amorphous In-Ga oxide (In:Ga = 1:2), Ga atom (bonded to 4 O; 3.16 Å from the defect) at interstitial H (charge +1; as a hydroxyl; nearest metals In at 2.5 Å, In at 2.5 Å, In at 2.7 Å, Ga at 2.7 Å and Ga at 2.7 Å) | LAK on r²SCAN geometries (remark: such values missed their lab check; a learned potential made the glass) | C_Q (e²qQ/h) of ⁷¹Ga: 10.4 MHz
rutile TiO2 with 2 Ti replaced by Ga and 1 oxygen vacancy in a supercell of 8 formula units, fully strained (110) epilayer on SnO2, lowest-energy configuration sampled, SG P1, axes as in ideal rutile, a ≤ b | r²SCAN+rVV10 (remark: this method missed its lab check; for one orientation of the dopants; the film keeps a shear from its dopants' order; the cell is polar, so this may be a frozen ferroelectric's response; r2SCAN+rVV10 missed a lab check of how strain shifts anatase's soft mode; undoped rutile TiO2 comes out much too soft) | soft-mode frequency (E ∥ c): 237 cm^-1 | soft-mode fraction of the ionic dielectric constant along a: 0.10 | soft-mode fraction of the ionic dielectric tensor component ε_ion,cc: 0.21
inward diffusion of F at the Al-terminated γ-TiAl(110) surface, indices of the four-atom cell, the most weakly bound atom of an adsorbed layer of 10.2 F atoms/nm² (7 per cell), with the others left on the surface, from its most stable site on the surface to that up to 2.15 Å deep | RPBE on rescaled rev-vdW-DF2 geometries (remark: not checked against measurements; a lower route may have been missed) | effective barrier for the overall process, ZPE not included: 2.56 eV
zinc-blende gallium(III) arsenide, point defect As_i, M_tot = 1 μ_B at q = 0, M_tot = 0 μ_B at q = -1, metastable state at q = 0 | hybrid DFT (HSE06) (remark: such values missed their lab check) | luminescence band width at 0 K for capture of a hole by the defect with charge -1: 0.11 eV
wurtzite gallium(III) nitride (P63mc), F_N-Mn_Ga pair, charge +1, spin 5/2, about Cs symmetry, nucleus: Ga with 4 N at 1.91 to 1.97 Å, 3.2 Å from the atom with the most spin, mean of 2 alike | hybrid DFT (HSE06) (remark: the isotropic part lacks core polarization) | Fermi contact term for ⁶⁹Ga: 10.5 MHz | b(⁶⁹Ga) (axial hf term, A∥ = a + 2b): 0.76 MHz
amorphous In-Ga-Zn oxide (In:Ga:Zn = 2:1:2), In atom (bonded to 5 O; 3.89 Å from the defect) at an O vacancy (charge 0; the missing O was bonded to 2 In and 1 Ga; nearest metals In at 1.5 Å, In at 2.0 Å, Ga at 2.1 Å, Ga at 3.2 Å and Zn at 3.4 Å) | DFT (r2SCAN) (remark: such values missed their lab check, which had only other elements; a learned potential made the glass) | nuclear quadrupole interaction constant C_Q(¹¹⁵In): -196 MHz | asymmetry ηQ of the quadrupole coupling tensor: 0.76
gas-phase formation of SiH2(CH3)2 and Al(CH3)2Cl from SiH2ClCH3 and Al(CH3)3 via ligand exchange | PBE0-D3(BJ)//ωB97X-D3(BJ) (remark: not checked against measurements) | ΔrH(298 K): -74.0 kJ mol⁻¹
hydroxylated (0001) surface of wurtzite ZnO with 5.6 bridging OH groups per nm², C atom (in C5H14NOSn; bonded to H, 2 C and Sn) of the adsorbed product of the step O-Sn(iPr)(NMe2)2* + H2O → O-Sn(iPr)(NMe2)(OH)* + HNMe2 (earlier: Sn(iPr)(NMe2)3 binds at O-H and loses NMe2 as HNMe2), coverage = 0.92/nm2 | PBEsol ΔSCF on r²SCAN+rVV10 geometries (remark: its lab check passed, but had no case like this; the slab has an unscreened polarization field; the slab's own field lowers the top's lines by roughly 0.2 eV against the substrate's; the product may have lower forms) | C 1s binding energy (referenced to the vacuum level of the adsorbate-free surface, calibrated to one measured line): 287.90 eV
Si(100)-p(2×2) + 13.5 N/nm², adsorbed on the bare buckled-dimer surface, 1.18 nm² slab cell | HSE06//r²SCAN+rVV10 (remark: a rebuilt layer, which a real surface needn't reach; r2SCAN+rVV10 missed its lab check on level shifts) | highest occupied state of the slab's upper half relative to the vacuum level: -5.30 eV | CBM of the slab's upper half vs. vacuum: -3.38 eV
diamond-cubic germanium, point defect Nb_Ge, relaxed off-site Nb, interstitial–vacancy-like configuration, defect charge +1, excluding scattering by free electrons and holes | r²SCAN + T-matrix and Boltzmann transport (remark: this method missed its lab check on dopants that give free carriers; rough, as it's largely extrapolated to long waves; rough, as its electronic state depends on the k-points) | κL at 300 K with 1 × 10²¹ defects/cm³: 11.4 W m-1 K-1
AlAs (aluminum arsenide) (F-43m), knocked-on arsenic atom, 4 Al nearest neighbours, 144-atom supercell at 0 K, initial velocity ~3° from [100] and 52° from the vector to one of those neighbours, aimed to miss the Al atom 4.3 Å ahead by 1.9 Å | r²SCAN molecular dynamics (remark: not checked against measurements) | threshold displacement energy for any permanent damage: 12.5 eV
the reaction Al(Me-amd)(C2H5)2* → Al(Me-amd)(C2H5)* + C2H5* on Al-terminated NiAl(100), Me-amd: N,N'-dimethylacetamidinate | harmonic transition-state theory on r²SCAN+rVV10//rev-vdW-DF2 (remark: the same calculation in rev-vdW-DF2 missed its lab check on barriers; a bond is so stretched that an adsorbate may be little more than its pieces) | log10 k_fwd (s⁻¹) at 200 °C: 7.0 | log10 k_fwd (s⁻¹) at 300 °C: 8.0 | log10 k_fwd (s⁻¹) at 400 °C: 8.8
cation–anion codoped Pca2₁ ZrO2 (V on 6.25% of cation sites, N on 3.12% of anion sites), zero stress, single Zr30V2O62N2 SQS, single domain, axis 1 ∥ long axis, axis 3 ∥ P (fluorite reference) | r²SCAN+rVV10 (remark: not checked against measurements) | piezoelectric stress coefficient e31: -2.43 C m⁻² | piezoelectric stress coefficient e32: -2.22 C m⁻² | piezoelectric stress coefficient e15: -0.41 C m⁻² | piezoelectric stress coefficient e24: 0.74 C m⁻²
amorphous HfO2 with 6.7 OH per nm², surface O atom (bonded to H and Hf, and to Si of the adsorbate; 1.3 Å below the adsorbate-free surface's top heavy atom) beside intact adsorbed SiH2, coverage 0.84 per nm² | r²SCAN ΔSCF on r²SCAN+rVV10 geometries (remark: its lab check passed, but had no case like this; one small patch, and a learned potential made the glass; at best metastable, as a reacted form is lower; a bond of the surface opens) | O 1s binding energy (referenced to the vacuum level of the adsorbate-free surface, calibrated to one measured line): 537.05 eV | binding energy offset of the oxygen 1s photoemission peak from the substrate's own peak: 2.70 eV | O 1s initial-state shift vs. the substrate line: 1.49 eV | relaxation contribution to the O 1s chemical shift with respect to the substrate peak: 1.21 eV
4H-SiC (P63mc), Ti on Si's site next to interstitial H, on the quasi-cubic site of Si, net spin 1 μB at charge 0 and 0 μB at charge -1, in a metastable form at charge 0 | HISS (remark: one charge is never the lowest (negative U); this method missed its lab check) | (0/−1) charge transition level above the VBM: 2.11 eV | (0/−1) charge transition level below the CBM: 1.57 eV
α-cristobalite SiO2(101) with 4.9 F per nm², ligand transfer F* + Zn(acac)2 → acac* + ZnF(acac), which hands acac to a top Si atom (originally bonded to 3 O and 1 F), 1.63 nm² cell | r²SCAN+rVV10 | length of the newly formed O-Si bond in the product: 1.71 Å
β-silicon nitride (P63/m), C_N-Si_N pair, charge -1, spin 1/2, on the N site with 3 Si at a mean 1.73 Å and the N site with 3 Si at a mean 1.73 Å, about C1 symmetry, nucleus: N with 3 Si at 1.71 to 1.75 Å, 1.75 Å from the atom with the most spin | r²SCAN on HSE06 geometries (remark: this charge is never the stable one; in a test radical the isotropic part was over 25% off the all-electron value) | isotropic part of the nitrogen-14 hyperfine tensor: 45.9 MHz | ¹⁴N anisotropic hyperfine constant b (A∥ = a + 2b): 2.05 MHz
InGaZnO4 (IGZO) (P2/m), Zn_Ga-V_Ga pair, ordered cation arrangement, net magnetization 3 μB (q = +1), 2 μB (q = 0), local-minimum rather than ground-state structure for q = +1 | DD-r²SCAN (remark: the same atoms are lower as another defect) | ΔQ (+1/0): 3.93 amu^½ Å | maximum atomic displacement between charge states +1 and 0: 0.30 Å
the aqueous oxidation of the Si-Si bond of SiH(SiH3)2-SiH3 (a cluster model of silicon) by H2O2, no further explicit waters, etchant at 1 mol/L, one-step oxidation | LC-ωPBE-D3(BJ)/SMD//B3LYP-D4 (remark: this method missed its lab check) | ΔG‡(25 °C, largest rise from reactants or any earlier minimum): 176.1 kJ mol⁻¹ | lg(k/s⁻¹) per bond from Eyring theory at 25 °C and c(etchant) = 1 mol/L: -18.1
C_2O≡Si• center near the SiO2/3C-SiC(001) interface, 0.7 Å into the 3C-SiC from interface 1 | hybrid DFT (HSE06) (remark: one site in one model; one charge is only metastable; this method failed its lab check) | transition level above valence band of 3C-SiC (0/-1): 2.89 eV | transition level below conduction band of 3C-SiC (0/-1): -0.67 eV | 0/-1 trap level above the valence band edge of amorphous SiO2: 5.02 eV | (0/-1) charge transition level below the CBM of amorphous SiO2: 2.45 eV
gaseous Mo(CO)4(py), name: tetracarbonyl(pyridine)molybdenum | binary-encounter-Bethe (BEB) theory on G0W0 levels//ωB97X-D3(BJ) (remark: not checked against measurements) | electron-impact TICS at 8 eV: 0.468 Å² | electron-impact TICS at 10 eV: 1.77 Å² | electron-impact TICS at 12 eV: 3.11 Å² | electron-impact TICS at 15 eV: 5.70 Å² | electron-impact TICS at 20 eV: 12.1 Å² | electron-impact TICS at 30 eV: 21.7 Å²
interstitial H near the HfO2/GaN(0001) interface, 1.2 Å into the GaN from interface 1, the Ga face, (0001), of GaN against HfO2, bonded to 1 N at charge +1, bonded to 1 Ga + 1 Hf at charge -1 | hybrid DFT (HSE06) (remark: one site in one model; a metastable level; includes a wider rearrangement of the stack; the H stays a proton, with its electrons on the stack's own atoms; its depth differs with its charge; this method missed its lab check; includes rebonding) | Franck–Condon (vertical) charge transition level, 0 → -1, above the GaN valence band edge: 4.07 eV | E_relax after vertical transition (0 → -1): 2.83 eV | ΔQ (0/-1): 19.6 amu^½ Å
Al(CH3CH(CH2)CH3)3Br(a) → Al(CH3CH(CH2)CH3)3(a) + Br(a) on Al-terminated D0_23-type ZrAl3(110) | optB88-vdW//rev-vdW-DF2 (remark: the same calculation in rev-vdW-DF2 missed its lab check; no saddle was found on the path; a reactant or product has no intact minimum) | ΔE_max of the proposed path vs. adsorbed reactant: 0.20 eV
periclase (magnesia), point defect Pt_Mg, N↑ − N↓ equivalent to 1 μB at q = +1 and 2 μB at q = 0 | DFT (r2SCAN) (remark: the carrier changes its orbital on the way; from an extrapolated curve; such barriers missed their lab check, and real ones can be far lower) | classical hole capture barrier at charge 0 from the configuration coordinate diagram: 0.19 eV
non-crystalline Ga2O3, O atom (neighbours Ga at 1.83 Å (which has 5 O), Ga at 1.92 Å (5 O), Ga at 1.93 Å (5 O); 2.35 Å from the defect) at interstitial H (charge -1; as H on metal; nearest metals Ga at 1.6 Å, Ga at 2.0 Å, Ga at 2.7 Å, Ga at 2.9 Å and Ga at 2.9 Å) | DFT (r2SCAN) (remark: not checked against measurements; a learned potential made the glass; usually not the lowest form at this charge; without the cell's charged background, about 0.2 eV higher per unit of positive charge; with the core hole its sign may differ) | initial-state ΔBE(O 1s) vs. the O mean in the defect-free film: -0.68 eV | initial-state contribution to the O 1s binding energy shift, referenced to the same atom with no defect present: -0.81 eV
SrTiO3 in the cubic Pm-3m structure with 6.25% of the Sr atoms replaced by La (1.0×10²¹ cm⁻³), neutral dopants in a periodic supercell, undoped r2SCAN lattice parameters, without SOC | HSE06 on r²SCAN geometries (remark: not checked against measurements) | calculated Eg (undoped host): 3.306 eV
gas-phase ion-pair formation e⁻ + Te(NH2)(NHtBu) → Te(NHtBu)⁺ + NH2⁻ + e⁻ | PBE0-D3(BJ)//ωB97X-D3(BJ) (remark: not checked against measurements; a ground state's spin is unsure) | thermodynamic threshold (T = 0 K): 9.10 eV
single W adatom on Cu(100) with Ta in a quarter of its top layer | r²SCAN+rVV10 (remark: not checked against measurements; a lower site may have been missed; the adatom is metastable, as it's lower once it enters or rearranges the surface; it may sink or react before it hops; the adatom is partly embedded, or the surface buckles under it; probably depends on the cell's size; the added element's arrangement is assumed) | minimum activation energy for surface diffusion by hopping: 0.573 eV
AlH3(N(CH3)3) adsorbed on Ru(0001) precovered with 3.1 Me-amd per nm², 1.59 nm² cell, Me-amd: N,N'-dimethylacetamidinate | rev-vdW-DF2 (remark: this method missed its lab check on clean surfaces) | adsorption energy (negative values indicate binding): -2.24 eV
slab model of the monoclinic ZrO2 (111) surface (P21/c, free-standing, 6 cation layers), unpassivated, 49 Å² cell containing 2 Gd_Zr and 1 oxygen vacancy, dopants in the first cation layer at the surface | r²SCAN on r²SCAN+rVV10 geometries (remark: the same calculation in r2SCAN+rVV10 missed its lab check) | segregation energy E_seg relative to the centre of the film (negative if favourable): -0.942 eV per Gd
single Al adatom at an A-type step on Al(111) with Mg in every other edge site | transition-state theory on PBEsol with r²SCAN+rVV10's prefactor (remark: the same calculation in r2SCAN+rVV10 missed its lab check on barriers; the adatom is metastable, as it's lower once it enters or rearranges the surface; the added element's arrangement is assumed; the prefactor is assumed, and may be tenfold off) | push-out rate per path for descending the step at 25 °C: 1.2e+11 s⁻¹
gas-phase reaction WOF4(PH3) → WOF4 + PH3 | ωB97M-V//PBE0-D3(BJ) (remark: this method missed its lab check) | free energy change ΔG for the reaction at 298 K, 1 bar: 3 kJ mol⁻¹ | free energy change ΔG for the reaction at 500 K, 1 bar: -25 kJ mol⁻¹ | free energy change ΔG for the reaction at 700 K, 1 bar: -52 kJ mol⁻¹